At the HSE06 level, Mg3FeO4 (Cmmm) (remark: not the ground state) shows a formation energy of -2.5 eV per atom.